DFT results

Within PBEsol, Cr2ZrTiN4 (Pmm2) (+1% uniaxial strain along [010]) is found to have an atomic volume of 9.6 A^3/atom.